Relaxed structures from a DFT study of the etch step (*O)2SiF2 + HF(g) + MeOH(g) → (*O)SiF3 + *OH + CH3OH(g) (HF breaking the Si-O back bond, with MeOH as the proton's relay) on α-quartz SiO2(0001) with 9.7 geminal silanols per nm²

They can include metastable forms, forms that only their symmetry keeps from distorting, and reference structures, such as a clean host or a free molecule. Many lattices were held, and may come from another functional. Learned potentials proposed many of the starting structures, and made any amorphous part.

A slab (1 C, 3 F, 31 H, 83 O and 35 Si atoms), relaxed in r2SCAN+rVV10 with the first 56 atoms held:
153
Lattice="12.8783 0 0 -6.4392 11.153 0 0 0 27.5" pbc="T T F"
O 4.898 0.035 6
H 0.004 0.703 6.009
O 0.299 1.628 6
H 8.283 2.296 6.009
O 8.578 3.221 6
H 3.683 3.89 6.009
O 3.978 4.815 6
H -0.916 5.483 6.009
O -0.621 6.408 6
H 7.363 7.076 6.009
O 7.658 8.001 6
H 2.764 8.669 6.009
O 3.058 9.595 6
H -1.836 10.263 6.009
H 6.634 0.006 6.192
H 2.035 1.599 6.192
H 10.314 3.192 6.192
H 5.714 4.786 6.192
H 1.115 6.379 6.192
H -3.484 7.972 6.192
H 4.794 9.565 6.192
O 7.541 0.274 6.441
O 2.942 1.867 6.441
O -1.658 3.46 6.441
O 6.621 5.053 6.441
O 2.022 6.647 6.441
O -2.578 8.24 6.441
O 5.701 9.833 6.441
Si 4.106 0.968 7.098
Si -0.493 2.562 7.098
Si 7.786 4.155 7.098
Si 3.187 5.748 7.098
Si -1.413 7.341 7.098
Si 6.866 8.935 7.098
Si 2.267 10.528 7.098
O 9.677 0.513 7.697
O 5.077 2.107 7.697
O 0.478 3.7 7.697
O 8.757 5.293 7.697
O 4.157 6.887 7.697
O -0.442 8.48 7.697
O -5.042 10.073 7.697
O -0.869 1.538 8.291
O 7.41 3.131 8.291
O 2.81 4.724 8.291
O -1.789 6.317 8.291
O 6.49 7.911 8.291
O 1.891 9.504 8.291
O -2.709 11.097 8.291
Si 10.744 0.739 8.89
Si 6.144 2.333 8.89
Si 1.545 3.926 8.89
Si -3.054 5.519 8.89
Si 5.225 7.113 8.89
Si 0.625 8.706 8.89
Si -3.974 10.299 8.89
O 6.633 0.911 9.469
O 2.037 2.521 9.511
O 10.307 4.097 9.472
O 5.686 5.687 9.479
O 1.107 7.303 9.53
O -3.501 8.881 9.487
O 4.797 10.466 9.452
O 10.039 1.563 10.083
O 5.477 3.159 10.106
O 0.848 4.775 10.083
O 9.147 6.362 10.099
O 4.531 7.94 10.091
O -0.068 9.542 10.086
O -4.651 11.137 10.093
Si 1.733 1.473 10.706
Si 9.991 3.062 10.673
Si 5.426 4.659 10.697
Si 0.819 6.255 10.731
Si -3.774 7.858 10.711
Si 4.477 9.446 10.66
Si -0.11 11.037 10.677
O 4.855 0.11 11.298
O 0.256 1.679 11.323
O 8.526 3.305 11.299
O 3.008 9.695 11.277
O 3.967 4.828 11.374
O -0.614 6.5 11.434
O 7.652 8.099 11.384
O 7.428 0.113 11.84
O -1.774 3.267 11.822
O 6.556 4.933 11.819
O -2.634 8.108 11.832
O 5.586 9.679 11.807
O 2.842 1.677 11.877
O 1.957 6.421 11.878
Si 2.33 10.597 12.437
Si 4.166 0.97 12.473
Si -0.469 2.581 12.455
Si 7.868 4.236 12.45
Si 3.259 5.723 12.518
Si -1.357 7.424 12.546
Si 6.885 9.015 12.48
O 9.805 0.571 12.938
O 0.586 3.709 12.929
O 5.223 2.044 13.041
O 8.957 5.301 12.968
O -4.993 10.185 12.988
O 4.317 6.794 13.07
O -0.332 8.544 13.099
O 3.755 0.024 13.728
O 7.421 3.355 13.723
O 1.961 9.691 13.718
O -0.848 1.704 13.76
O 2.823 4.796 13.798
O -1.836 6.588 13.835
O 6.448 8.164 13.773
Si 10.74 0.836 14.247
Si 1.452 4.048 14.244
Si -3.955 10.326 14.205
Si 6.176 2.49 14.279
Si -3.002 5.556 14.297
Si 5.253 7.231 14.326
Si 0.692 8.882 14.315
F -3.515 8.909 14.709
H 4.345 3.618 14.806
O -2.088 4.296 14.787
O 4.941 10.689 14.918
O 1.992 2.707 15.015
O 6.066 6.031 15.04
O 1.381 7.594 15.014
O 6.913 1.342 15.126
H 1.388 1.954 15.084
H 10.371 3.468 15.11
H 4.51 9.845 15.147
H 6.632 0.401 15.241
O 5.214 3.456 15.204
H -0.391 4.819 15.183
O 0.575 5.016 15.213
H 0.943 6.729 15.159
H 8.917 1.646 15.297
O 9.881 1.787 15.268
H 5.703 5.148 15.251
H 3.34 7.874 15.299
O 4.293 8.077 15.342
H 8.002 6.203 15.351
O 0.004 9.914 15.362
F -4.69 11.091 15.379
O 8.95 6.061 15.507
H -0.873 9.846 15.79
H 3.236 2.053 16.363
F -2.236 10.444 16.591
H 3.985 0.25 16.797
O 3.578 1.568 17.134
H 1.656 0.999 17.751
C 2.537 1.527 18.126
H 2.271 2.543 18.424
H 2.942 0.991 18.983

A slab (1 C, 3 F, 31 H, 83 O and 35 Si atoms), relaxed in r2SCAN+rVV10 with the first 56 atoms held:
153
Lattice="12.8783 0 0 -6.4392 11.153 0 0 0 27.5" pbc="T T F"
O 4.898 0.035 6
H 0.004 0.703 6.009
O 0.299 1.628 6
H 8.283 2.296 6.009
O 8.578 3.221 6
H 3.683 3.89 6.009
O 3.978 4.815 6
H -0.916 5.483 6.009
O -0.621 6.408 6
H 7.363 7.076 6.009
O 7.658 8.001 6
H 2.764 8.669 6.009
O 3.058 9.595 6
H -1.836 10.263 6.009
H 6.634 0.006 6.192
H 2.035 1.599 6.192
H 10.314 3.192 6.192
H 5.714 4.786 6.192
H 1.115 6.379 6.192
H -3.484 7.972 6.192
H 4.794 9.565 6.192
O 7.541 0.274 6.441
O 2.942 1.867 6.441
O -1.658 3.46 6.441
O 6.621 5.053 6.441
O 2.022 6.647 6.441
O -2.578 8.24 6.441
O 5.701 9.833 6.441
Si 4.106 0.968 7.098
Si -0.493 2.562 7.098
Si 7.786 4.155 7.098
Si 3.187 5.748 7.098
Si -1.413 7.341 7.098
Si 6.866 8.935 7.098
Si 2.267 10.528 7.098
O 9.677 0.513 7.697
O 5.077 2.107 7.697
O 0.478 3.7 7.697
O 8.757 5.293 7.697
O 4.157 6.887 7.697
O -0.442 8.48 7.697
O -5.042 10.073 7.697
O -0.869 1.538 8.291
O 7.41 3.131 8.291
O 2.81 4.724 8.291
O -1.789 6.317 8.291
O 6.49 7.911 8.291
O 1.891 9.504 8.291
O -2.709 11.097 8.291
Si 10.744 0.739 8.89
Si 6.144 2.333 8.89
Si 1.545 3.926 8.89
Si -3.054 5.519 8.89
Si 5.225 7.113 8.89
Si 0.625 8.706 8.89
Si -3.974 10.299 8.89
O 4.788 10.455 9.415
O 6.576 0.908 9.513
O 2.039 2.517 9.505
O 10.317 4.094 9.46
O 5.695 5.684 9.466
O 1.107 7.302 9.527
O -3.498 8.88 9.48
O 10.041 1.558 10.086
O 5.487 3.165 10.112
O 0.856 4.767 10.082
O 9.15 6.36 10.101
O 4.573 7.947 10.112
O -0.076 9.538 10.091
O -4.648 11.135 10.094
Si 1.726 1.471 10.697
Si 9.999 3.063 10.664
Si 5.439 4.67 10.694
Si 0.832 6.245 10.724
Si -3.755 7.86 10.712
Si 4.548 9.465 10.665
Si -0.111 11.017 10.719
O 0.259 1.685 11.322
O 8.531 3.323 11.275
O 3.094 9.697 11.33
O 4.878 0.048 11.446
O 3.98 4.841 11.364
O -0.608 6.452 11.42
O 7.694 8.108 11.417
O 5.716 9.79 11.724
O 7.468 0.092 11.838
O -1.776 3.262 11.82
O 6.569 4.943 11.819
O -2.572 8.11 11.787
O 2.855 1.678 11.856
O 1.968 6.428 11.865
Si 7.888 4.248 12.437
Si 4.136 0.99 12.513
Si -0.463 2.59 12.455
Si 3.269 5.731 12.511
Si -1.329 7.396 12.52
Si 6.967 9.104 12.481
Si 2.374 10.601 12.459
O 0.581 3.738 12.899
O 9.809 0.599 12.973
O 8.983 5.298 12.975
O -4.851 10.212 13.02
O 4.308 6.818 13.059
O -0.276 8.507 13.051
O 5.168 2.026 13.173
O 7.45 3.328 13.686
O 6.352 8.306 13.736
O 1.987 9.694 13.74
O -0.826 1.712 13.763
O 2.839 4.791 13.774
O -1.808 6.587 13.828
O 3.637 0.121 13.886
Si 1.488 4.007 14.207
F -3.959 8.36 14.219
Si 10.763 0.855 14.271
Si 6.237 2.488 14.314
Si -2.953 5.529 14.293
Si 5.249 7.291 14.296
Si 0.744 8.818 14.276
Si -3.924 9.96 14.393
O -2.015 4.274 14.744
H 3.892 0.601 14.784
O 2.055 2.63 14.871
O 1.452 7.524 14.942
O 6.13 6.111 14.97
O 4.932 10.705 14.957
O 7.027 1.295 15.063
H 1.423 1.927 15.069
H 4.426 3.498 15.075
H 10.44 3.458 15.094
H 1.013 6.664 15.122
H -0.337 4.759 15.191
O 0.632 4.941 15.235
H 5.782 5.227 15.194
H 4.506 9.852 15.16
H 6.649 0.427 15.305
H 8.96 1.671 15.317
O 9.922 1.82 15.296
O 5.371 3.494 15.285
H 3.329 7.845 15.298
H 8.112 6.239 15.381
O 4.277 8.071 15.354
O -0.053 9.758 15.355
H -0.99 9.523 15.479
F -4.848 10.676 15.481
O 9.014 5.93 15.556
F -2.704 9.649 15.561
O 4.298 0.897 16.209
H -2.198 11.11 16.447
H 3.727 2.692 17.027
H 2.594 1.351 17.337
C 3.645 1.637 17.263
H 4.161 1.436 18.203

A slab (1 C, 3 F, 31 H, 83 O and 35 Si atoms), relaxed in r2SCAN+rVV10 with the first 56 atoms held:
153
Lattice="12.8783 0 0 -6.4392 11.153 0 0 0 27.5" pbc="T T F"
O 4.898 0.035 6
H 0.004 0.703 6.009
O 0.299 1.628 6
H 8.283 2.296 6.009
O 8.578 3.221 6
H 3.683 3.89 6.009
O 3.978 4.815 6
H -0.916 5.483 6.009
O -0.621 6.408 6
H 7.363 7.076 6.009
O 7.658 8.001 6
H 2.764 8.669 6.009
O 3.058 9.595 6
H -1.836 10.263 6.009
H 6.634 0.006 6.192
H 2.035 1.599 6.192
H 10.314 3.192 6.192
H 5.714 4.786 6.192
H 1.115 6.379 6.192
H -3.484 7.972 6.192
H 4.794 9.565 6.192
O 7.541 0.274 6.441
O 2.942 1.867 6.441
O -1.658 3.46 6.441
O 6.621 5.053 6.441
O 2.022 6.647 6.441
O -2.578 8.24 6.441
O 5.701 9.833 6.441
Si 4.106 0.968 7.098
Si -0.493 2.562 7.098
Si 7.786 4.155 7.098
Si 3.187 5.748 7.098
Si -1.413 7.341 7.098
Si 6.866 8.935 7.098
Si 2.267 10.528 7.098
O 9.677 0.513 7.697
O 5.077 2.107 7.697
O 0.478 3.7 7.697
O 8.757 5.293 7.697
O 4.157 6.887 7.697
O -0.442 8.48 7.697
O -5.042 10.073 7.697
O -0.869 1.538 8.291
O 7.41 3.131 8.291
O 2.81 4.724 8.291
O -1.789 6.317 8.291
O 6.49 7.911 8.291
O 1.891 9.504 8.291
O -2.709 11.097 8.291
Si 10.744 0.739 8.89
Si 6.144 2.333 8.89
Si 1.545 3.926 8.89
Si -3.054 5.519 8.89
Si 5.225 7.113 8.89
Si 0.625 8.706 8.89
Si -3.974 10.299 8.89
O 4.788 10.457 9.419
O 6.575 0.908 9.512
O 2.04 2.517 9.504
O 10.317 4.094 9.46
O 5.695 5.683 9.465
O 1.106 7.302 9.525
O -3.498 8.88 9.48
O 10.04 1.558 10.086
O 5.487 3.165 10.112
O 0.857 4.767 10.083
O 9.149 6.36 10.1
O 4.573 7.947 10.112
O -0.075 9.538 10.091
O -4.648 11.135 10.095
Si 1.726 1.471 10.697
Si 9.997 3.063 10.663
Si 5.438 4.67 10.693
Si 0.832 6.246 10.723
Si -3.756 7.86 10.711
Si 4.548 9.464 10.668
Si -0.111 11.017 10.719
O 0.258 1.687 11.32
O 8.528 3.322 11.271
O 3.093 9.694 11.333
O 4.879 0.048 11.448
O 3.979 4.842 11.363
O -0.607 6.453 11.422
O 7.694 8.11 11.417
O 5.713 9.787 11.73
O 7.469 0.093 11.838
O -1.78 3.261 11.821
O 6.568 4.943 11.819
O -2.573 8.108 11.786
O 2.855 1.678 11.855
O 1.97 6.434 11.862
Si 7.888 4.248 12.434
Si 4.137 0.992 12.513
Si -0.464 2.592 12.453
Si 3.27 5.736 12.508
Si -1.331 7.395 12.521
Si 6.969 9.105 12.484
Si 2.373 10.599 12.461
O 0.578 3.743 12.895
O 9.81 0.597 12.974
O 8.985 5.295 12.968
O -4.851 10.213 13.024
O 4.313 6.821 13.054
O -0.282 8.508 13.055
O 5.167 2.027 13.174
O 7.451 3.329 13.685
O 6.362 8.302 13.741
O 1.983 9.695 13.742
O -0.825 1.713 13.761
O 2.835 4.8 13.772
O -1.81 6.585 13.828
O 3.637 0.124 13.888
Si 1.487 4.012 14.202
F -3.938 8.372 14.226
Si 10.766 0.855 14.27
Si 6.24 2.487 14.314
Si -2.955 5.526 14.29
Si 5.253 7.29 14.295
Si 0.737 8.823 14.279
Si -3.926 9.971 14.402
O -2.017 4.273 14.745
H 3.888 0.614 14.781
O 2.058 2.633 14.86
O 6.127 6.107 14.97
O 1.442 7.53 14.951
O 4.935 10.706 14.956
O 7.029 1.293 15.06
H 1.427 1.929 15.059
H 4.428 3.474 15.104
H 10.439 3.455 15.093
H 1.006 6.668 15.125
H -0.339 4.756 15.19
O 0.63 4.939 15.234
H 5.777 5.221 15.187
H 4.509 9.853 15.159
H 6.653 0.422 15.298
H 8.963 1.669 15.318
O 9.925 1.82 15.296
O 5.377 3.496 15.285
H 3.332 7.847 15.296
O 4.279 8.073 15.349
H 8.099 6.229 15.372
O -0.058 9.77 15.354
O 9.004 5.924 15.547
H -0.995 9.541 15.486
F -4.859 10.692 15.479
F -2.717 9.675 15.589
O 4.285 0.925 16.212
H -2.216 11.139 16.451
H 3.718 2.723 17.033
H 2.56 1.394 17.303
C 3.616 1.666 17.256
H 4.106 1.45 18.207

A slab (1 C, 3 F, 31 H, 83 O and 35 Si atoms), relaxed in r2SCAN+rVV10 with the first 56 atoms held:
153
Lattice="12.8783 0 0 -6.4392 11.153 0 0 0 27.5" pbc="T T F"
O 4.898 0.035 6
H 0.004 0.703 6.009
O 0.299 1.628 6
H 8.283 2.296 6.009
O 8.578 3.221 6
H 3.683 3.89 6.009
O 3.978 4.815 6
H -0.916 5.483 6.009
O -0.621 6.408 6
H 7.363 7.076 6.009
O 7.658 8.001 6
H 2.764 8.669 6.009
O 3.058 9.595 6
H -1.836 10.263 6.009
H 6.634 0.006 6.192
H 2.035 1.599 6.192
H 10.314 3.192 6.192
H 5.714 4.786 6.192
H 1.115 6.379 6.192
H -3.484 7.972 6.192
H 4.794 9.565 6.192
O 7.541 0.274 6.441
O 2.942 1.867 6.441
O -1.658 3.46 6.441
O 6.621 5.053 6.441
O 2.022 6.647 6.441
O -2.578 8.24 6.441
O 5.701 9.833 6.441
Si 4.106 0.968 7.098
Si -0.493 2.562 7.098
Si 7.786 4.155 7.098
Si 3.187 5.748 7.098
Si -1.413 7.341 7.098
Si 6.866 8.935 7.098
Si 2.267 10.528 7.098
O 9.677 0.513 7.697
O 5.077 2.107 7.697
O 0.478 3.7 7.697
O 8.757 5.293 7.697
O 4.157 6.887 7.697
O -0.442 8.48 7.697
O -5.042 10.073 7.697
O -0.869 1.538 8.291
O 7.41 3.131 8.291
O 2.81 4.724 8.291
O -1.789 6.317 8.291
O 6.49 7.911 8.291
O 1.891 9.504 8.291
O -2.709 11.097 8.291
Si 10.744 0.739 8.89
Si 6.144 2.333 8.89
Si 1.545 3.926 8.89
Si -3.054 5.519 8.89
Si 5.225 7.113 8.89
Si 0.625 8.706 8.89
Si -3.974 10.299 8.89
O -3.47 8.878 9.446
O 6.639 0.914 9.471
O 2.043 2.522 9.522
O 10.294 4.105 9.497
O 5.684 5.684 9.471
O 1.072 7.283 9.501
O 4.8 10.481 9.494
O 10.038 1.573 10.08
O 5.467 3.16 10.099
O 0.826 4.749 10.075
O 9.138 6.378 10.089
O 4.556 7.949 10.1
O -0.062 9.544 10.085
O -4.634 11.128 10.111
Si 1.759 1.47 10.722
Si 10.001 3.062 10.698
Si 5.408 4.659 10.688
Si 0.769 6.232 10.693
Si -3.742 7.881 10.685
Si 4.503 9.446 10.699
Si -0.098 11.039 10.68
O 4.881 0.123 11.323
O 3.94 4.846 11.34
O 3.034 9.668 11.33
O 0.285 1.667 11.352
O 8.543 3.294 11.357
O -0.685 6.412 11.374
O 7.714 8.208 11.373
O 7.455 0.107 11.83
O -1.741 3.262 11.827
O 6.548 4.934 11.803
O 1.897 6.435 11.83
O -2.599 8.125 11.797
O 2.863 1.656 11.898
O 5.614 9.668 11.859
Si 4.224 1.021 12.494
Si -0.437 2.58 12.476
Si 7.863 4.27 12.457
Si 3.207 5.754 12.46
Si -1.346 7.39 12.484
Si 6.878 8.938 12.538
Si 2.341 10.595 12.46
O 8.953 5.356 12.934
O -0.213 8.447 12.94
O 9.823 0.564 12.952
O 5.26 2.179 12.962
O 0.62 3.692 12.973
O 4.223 6.87 12.986
O -5.109 9.993 13.413
O 6.447 7.883 13.664
O 3.963 0.07 13.788
O -0.843 1.72 13.781
O 7.413 3.47 13.789
O 2.799 4.906 13.776
O -1.837 6.641 13.826
O 1.937 9.72 13.762
Si 6.203 2.507 14.246
Si 0.664 8.845 14.242
Si 10.753 0.849 14.26
Si 1.51 4.07 14.267
Si -3.037 5.639 14.276
Si 5.161 7.14 14.28
H 3.97 0.456 14.692
H -1.177 9.933 14.689
O -2.176 4.372 14.828
O 7.026 1.261 14.882
O 4.967 10.705 14.934
O 2.23 2.818 15.019
O 5.844 5.89 15.028
Si -4.784 9.931 14.983
H 10.29 3.526 15.103
O 1.35 7.641 15.07
H 4.555 9.843 15.14
H 6.6 0.433 15.166
H 8.908 1.633 15.239
H 1.737 2.019 15.247
H -0.374 4.805 15.197
O 0.588 4.993 15.249
H 5.454 5.016 15.228
H 0.936 6.764 15.217
O -0.34 9.771 15.163
O 9.871 1.791 15.269
H 4.294 3.11 15.251
O 5.246 3.296 15.321
H 7.929 6.204 15.306
H 3.329 7.937 15.264
O 4.29 8.1 15.28
F -3.387 9.276 15.292
O 8.89 6.289 15.405
F 1.666 0.252 15.561
F 7.096 9.155 15.909
O 4.461 0.552 16.388
H -1.594 10.848 16.614
H 3.42 2.071 17.261
C 3.854 1.117 17.555
H 3.06 0.469 17.939
H 4.603 1.291 18.332

A slab (1 C, 3 F, 31 H, 83 O and 35 Si atoms), relaxed in r2SCAN+rVV10 with the first 56 atoms held:
153
Lattice="12.8783 0 0 -6.4392 11.153 0 0 0 27.5" pbc="T T F"
O 4.898 0.035 6
H 0.004 0.703 6.009
O 0.299 1.628 6
H 8.283 2.296 6.009
O 8.578 3.221 6
H 3.683 3.89 6.009
O 3.978 4.815 6
H -0.916 5.483 6.009
O -0.621 6.408 6
H 7.363 7.076 6.009
O 7.658 8.001 6
H 2.764 8.669 6.009
O 3.058 9.595 6
H -1.836 10.263 6.009
H 6.634 0.006 6.192
H 2.035 1.599 6.192
H 10.314 3.192 6.192
H 5.714 4.786 6.192
H 1.115 6.379 6.192
H -3.484 7.972 6.192
H 4.794 9.565 6.192
O 7.541 0.274 6.441
O 2.942 1.867 6.441
O -1.658 3.46 6.441
O 6.621 5.053 6.441
O 2.022 6.647 6.441
O -2.578 8.24 6.441
O 5.701 9.833 6.441
Si 4.106 0.968 7.098
Si -0.493 2.562 7.098
Si 7.786 4.155 7.098
Si 3.187 5.748 7.098
Si -1.413 7.341 7.098
Si 6.866 8.935 7.098
Si 2.267 10.528 7.098
O 9.677 0.513 7.697
O 5.077 2.107 7.697
O 0.478 3.7 7.697
O 8.757 5.293 7.697
O 4.157 6.887 7.697
O -0.442 8.48 7.697
O -5.042 10.073 7.697
O -0.869 1.538 8.291
O 7.41 3.131 8.291
O 2.81 4.724 8.291
O -1.789 6.317 8.291
O 6.49 7.911 8.291
O 1.891 9.504 8.291
O -2.709 11.097 8.291
Si 10.744 0.739 8.89
Si 6.144 2.333 8.89
Si 1.545 3.926 8.89
Si -3.054 5.519 8.89
Si 5.225 7.113 8.89
Si 0.625 8.706 8.89
Si -3.974 10.299 8.89
O 6.644 0.913 9.468
O 2.034 2.517 9.504
O 10.3 4.104 9.494
O 5.695 5.687 9.475
O 1.086 7.289 9.501
O -3.496 8.884 9.492
O 4.795 10.467 9.459
O 10.056 1.567 10.09
O 5.469 3.157 10.103
O 0.853 4.768 10.091
O 9.142 6.368 10.096
O 4.532 7.939 10.09
O -0.063 9.54 10.089
O -4.651 11.136 10.094
Si 1.737 1.474 10.705
Si 10.011 3.06 10.697
Si 5.42 4.658 10.689
Si 0.818 6.256 10.716
Si -3.768 7.861 10.715
Si 4.475 9.443 10.666
Si -0.103 11.039 10.675
O 4.862 0.125 11.286
O 0.266 1.678 11.335
O 8.543 3.27 11.337
O 3.003 9.682 11.277
O 3.962 4.848 11.355
O -0.613 6.479 11.435
O 7.67 8.121 11.408
O 7.43 0.104 11.844
O -1.743 3.275 11.837
O 6.558 4.911 11.809
O 1.973 6.48 11.827
O -2.623 8.097 11.835
O 5.579 9.667 11.82
O 2.852 1.683 11.867
Si 2.326 10.58 12.443
Si 4.178 0.987 12.464
Si -0.443 2.574 12.482
Si 7.854 4.209 12.459
Si 3.264 5.777 12.481
Si -1.347 7.408 12.545
Si 6.885 9.026 12.499
O 9.807 0.549 12.939
O 5.227 2.057 13.046
O 0.629 3.672 12.983
O 8.942 5.289 12.962
O 4.344 6.852 12.998
O -5.026 10.222 13.02
O -0.315 8.512 13.106
O 3.776 0.017 13.706
O 1.96 9.67 13.723
O -0.856 1.69 13.768
O 7.402 3.374 13.762
O 2.811 4.915 13.776
O -1.837 6.568 13.838
O 6.471 8.161 13.796
Si 10.738 0.82 14.249
Si -3.948 10.36 14.198
Si 6.19 2.446 14.295
Si 1.545 4.04 14.264
Si -3.007 5.537 14.27
Si 5.259 7.212 14.29
Si 0.708 8.842 14.326
F -3.519 8.926 14.684
O -2.145 4.281 14.826
O 4.931 10.669 14.928
O 6.978 1.237 15.009
O 2.285 2.773 14.977
O 6.056 5.966 14.958
O 1.408 7.544 15
H 10.315 3.431 15.098
H 4.487 9.832 15.148
H 6.645 0.327 15.205
H -0.338 4.727 15.223
H 5.647 5.1 15.172
H 0.976 6.682 15.169
H 8.901 1.6 15.276
O 9.863 1.769 15.261
H 4.331 3.165 15.32
O 5.283 3.361 15.311
O 0.621 4.92 15.282
H 7.935 6.114 15.251
H 3.354 7.808 15.307
O 4.307 8.017 15.344
H 1.785 2.055 15.381
O 8.896 6.127 15.439
O 0.001 9.841 15.388
F -4.591 11.105 15.434
H -0.791 9.635 15.942
H -3.637 7.256 16.697
H 7.49 8.736 16.69
F -2.068 9.711 16.899
H -2.707 8.937 17.098
O -3.59 7.933 17.41
C 7.954 8.417 17.628
H 7.348 7.635 18.091
H -4.853 9.27 18.302

A slab (1 C, 3 F, 31 H, 83 O and 35 Si atoms), relaxed in r2SCAN+rVV10 with the first 56 atoms held:
153
Lattice="12.8783 0 0 -6.4392 11.153 0 0 0 27.5" pbc="T T F"
O 4.898 0.035 6
H 0.004 0.703 6.009
O 0.299 1.628 6
H 8.283 2.296 6.009
O 8.578 3.221 6
H 3.683 3.89 6.009
O 3.978 4.815 6
H -0.916 5.483 6.009
O -0.621 6.408 6
H 7.363 7.076 6.009
O 7.658 8.001 6
H 2.764 8.669 6.009
O 3.058 9.595 6
H -1.836 10.263 6.009
H 6.634 0.006 6.192
H 2.035 1.599 6.192
H 10.314 3.192 6.192
H 5.714 4.786 6.192
H 1.115 6.379 6.192
H -3.484 7.972 6.192
H 4.794 9.565 6.192
O 7.541 0.274 6.441
O 2.942 1.867 6.441
O -1.658 3.46 6.441
O 6.621 5.053 6.441
O 2.022 6.647 6.441
O -2.578 8.24 6.441
O 5.701 9.833 6.441
Si 4.106 0.968 7.098
Si -0.493 2.562 7.098
Si 7.786 4.155 7.098
Si 3.187 5.748 7.098
Si -1.413 7.341 7.098
Si 6.866 8.935 7.098
Si 2.267 10.528 7.098
O 9.677 0.513 7.697
O 5.077 2.107 7.697
O 0.478 3.7 7.697
O 8.757 5.293 7.697
O 4.157 6.887 7.697
O -0.442 8.48 7.697
O -5.042 10.073 7.697
O -0.869 1.538 8.291
O 7.41 3.131 8.291
O 2.81 4.724 8.291
O -1.789 6.317 8.291
O 6.49 7.911 8.291
O 1.891 9.504 8.291
O -2.709 11.097 8.291
Si 10.744 0.739 8.89
Si 6.144 2.333 8.89
Si 1.545 3.926 8.89
Si -3.054 5.519 8.89
Si 5.225 7.113 8.89
Si 0.625 8.706 8.89
Si -3.974 10.299 8.89
O 6.631 0.914 9.479
O 2.028 2.514 9.504
O 10.313 4.108 9.499
O 5.697 5.689 9.474
O 1.1 7.294 9.504
O -3.486 8.88 9.475
O 4.788 10.465 9.461
O 10.06 1.567 10.09
O 5.465 3.167 10.1
O 0.869 4.775 10.098
O 9.129 6.36 10.087
O 4.529 7.936 10.091
O -0.078 9.537 10.082
O -4.646 11.132 10.098
Si 1.74 1.472 10.706
Si 10.017 3.06 10.695
Si 5.429 4.668 10.697
Si 0.838 6.265 10.725
Si -3.782 7.856 10.689
Si 4.459 9.439 10.665
Si -0.124 11.03 10.678
O 4.841 0.111 11.293
O 0.267 1.665 11.34
O 8.549 3.269 11.328
O 7.641 8.125 11.342
O 2.984 9.674 11.271
O 3.993 4.891 11.399
O -0.601 6.497 11.432
O -1.742 3.259 11.847
O 6.582 4.92 11.801
O 1.989 6.497 11.84
O -2.658 8.078 11.829
O 5.556 9.665 11.827
O 7.404 0.084 11.851
O 2.853 1.69 11.869
Si 2.291 10.543 12.447
Si 4.171 0.983 12.473
Si -0.441 2.557 12.488
Si 7.867 4.208 12.455
Si 3.275 5.809 12.527
Si -1.359 7.422 12.529
Si 6.878 9.011 12.459
O 9.76 0.531 12.937
O 0.629 3.64 13.008
O 8.966 5.277 12.957
O -5.028 10.211 12.973
O 5.237 2.034 13.055
O 4.329 6.89 13.093
O -0.379 8.575 13.074
O 3.747 0.027 13.721
O 7.42 3.354 13.745
O 1.93 9.623 13.717
O -0.872 1.647 13.763
O 2.799 4.91 13.785
O -1.82 6.571 13.827
O 6.518 8.139 13.761
Si 10.678 0.841 14.227
Si -3.965 10.332 14.166
Si 6.214 2.428 14.292
Si 1.551 4.023 14.285
Si -2.982 5.537 14.262
Si 5.351 7.164 14.334
Si 0.643 8.836 14.318
F -3.529 8.898 14.639
O -2.118 4.279 14.818
O 6.2 5.88 14.853
O 4.663 10.578 14.898
O 7.014 1.23 15.011
O 2.321 2.755 14.973
O 1.239 7.515 14.998
H 10.322 3.444 15.099
H 5.767 5.047 15.141
H 6.676 0.314 15.201
O 9.841 1.803 15.248
H -0.356 4.652 15.229
H 7.957 6.073 15.243
H 0.817 6.656 15.171
H 8.878 1.624 15.289
H 4.36 3.175 15.313
O 5.318 3.341 15.317
O 0.602 4.844 15.324
H 1.829 2.069 15.435
O 8.921 6.11 15.436
H 3.911 8.463 15.418
O -0.036 9.88 15.364
F -4.681 11.032 15.398
H 5.404 10.54 15.509
O 4.579 7.792 15.603
H -0.836 9.69 15.908
H 7.467 8.621 16.645
H -3.599 7.237 16.667
F -2.166 9.78 16.828
H -2.752 8.974 17.048
O -3.581 7.92 17.378
C 7.94 8.329 17.589
H 7.37 7.515 18.042
H -4.922 9.182 18.267
